According to DFT-HSE06, a germanium atom occupying a gallium lattice site (site 2 of 8) in trigonal Ga8P5As3 (P3m1, trigonal) (1 out of 24) (remark: doubtful: it includes the strain energy of another functional's geometry) has a substitution energy of 1.9 eV. At the PET-OMat-S (machine-learned potential) level, a neutral Zr-on-Ag antisite (12-fold site) in ZrAg2In (P4mm) (32-atom cell, from the pure elements) shows a formation energy of 0.1 eV. According to TM, a (0001)-oriented hexagonal NiSn3 surface (P6_3/m, hexagonal) (film thickness 5.9 Å) has a work function of 4.4 eV. At the r2SCAN-L level, cubic MgPd2Cu (Fm-3m, cubic) shows a density of states within about 0.2 eV of the Fermi level of 0.177 states/eV per atom and a mean Fermi velocity of 9.730 10⁵ m/s. At the DFT-r2SCAN level, a (101)-oriented tetragonal Ti3CoZn2 surface (P4/mmm, tetragonal) (film thickness 11.5 Å) (remark: doubtful) shows a density of states within about 0.2 eV of the Fermi level of 0.617 states/eV per atom and a spin polarisation near the Fermi level of 3.72 %. At the vdW-DF-cx level, hexagonal La2Pd2SiAs (P-6m2, hexagonal) shows a density of states within about 0.2 eV of the Fermi level of 0.524 states/eV per atom. At the DFT-PBEsol level, orthorhombic Hf3Pt2PdZnIn2 (Amm2, orthorhombic) (remark: without LO-TO splitting) shows a highest zone-center phonon of 221 cm⁻¹. At the DFT-r2SCAN level, a neutral oxygen-site vacancy (site 3 of 3) in monoclinic BaGeAs2O8 (C2/m, monoclinic) (relative to the pure elements, supercell of 36 atoms) (remark: doubtful: two programs disagree under PBEsol) shows a formation energy of 3.1 eV. At the GAM level, a (10-10)-oriented hexagonal SrPd2Al surface (P6_3/mmc, hexagonal) (film thickness 11.3 Å) shows a density of states within about 0.2 eV of the Fermi level of 0.641 states/eV per atom. According to DFT-r2SCAN, Ga2Al3N5 (Imm2) has a formation energy of -1.3 eV per atom. According to DFT-r2SCAN, As substituting for S in a sheet of TaS2 (4.17% As) (remark: doubtful: the cells may differ in a second way, such as a distortion that only some of them made, so their differences needn't come from the stated change) has a work function of 6.0 eV. According to DFT-PBEsol, Mn substituting for Co in Ti3NbRu3Co (Amm2) (1 in 4) has a lattice constant a of 3.050 Å, a lattice constant b of 8.639 Å, a lattice constant c of 8.598 Å, a mean distance from the doped site to its 14 nearest neighbours of 2.796 Å and a change in volume per atom of -0.157 %. According to PBEsol+D3, rhombohedral Mg3Zn3SeO5 (R32, rhombohedral) has a volume of 13 Å³ per atom. According to DFT-PBEsol, monoclinic La4SnAsS2 (P2/m, monoclinic) has a density of states within about 0.4 eV of the Fermi level of 0.404 states/eV per atom. At the BLYP level, a (001)-oriented orthorhombic MgLa3Al surface (Cmcm, orthorhombic) (film thickness 10.9 Å) shows a density of states within about 0.2 eV of the Fermi level of 1.082 states/eV per atom. At the optB86b-vdW level, a (10-10)-oriented hexagonal Y3NiZn2Al3 surface (P-62m, hexagonal) (film thickness 12.0 Å) (remark: doubtful: it includes the strain energy of another functional's geometry) shows a surface energy of 1.5 J/m². At the DFT-HSE06 level, neutral interstitial oxygen in monoclinic Hf6CN5 (P2/m, monoclinic) (relative to the pure elements, supercell of 24 atoms) (remark: doubtful: it includes the strain energy of another functional's geometry) shows a formation energy of 0.0 eV. At the DFT-r2SCAN level, neutral interstitial barium in tetragonal BaZn2Bi2 (I4/mmm, tetragonal) (relative to the pure elements, supercell of 25 atoms) (remark: doubtful) shows a formation energy of 1.9 eV. At the DFT-HSE06 level, a (010)-oriented orthorhombic Rb2TiF5 surface (Immm, orthorhombic) (film thickness 12.6 Å) (remark: doubtful) shows a calculated band gap of 1.2 eV. According to DFT-r2SCAN, a neutral Pt vacancy (site 3 of 4) in Pt9Pd2Zn (P4/mmm) (48-atom cell) has a density of states within about 0.4 eV of the Fermi level of 1.140 states/eV per atom. At the vdW-DF3-opt2 level, tetragonal CaZn2Si2 (I4/mmm, tetragonal) (remark: doubtful: it includes the strain energy of another functional's geometry) shows a formation energy of -0.3 eV per atom. At the DFT-PBEsol level, tetragonal Mg4Ag5Bi (P4/mmm, tetragonal) (remark: doubtful) shows a density of states within about 0.4 eV of the Fermi level of 0.273 states/eV per atom. At the SevenNet-l3i5 (machine-learned potential) level, orthorhombic Co4Hf2SiGe3 (Amm2, orthorhombic) shows a formation energy of -0.5 eV per atom. According to PET-OMat-S (machine-learned potential), a (110)-oriented tetragonal CaY4Rh5 surface (P4/mmm, tetragonal) (film thickness 9.6 Å) has a surface energy of 1.2 J/m².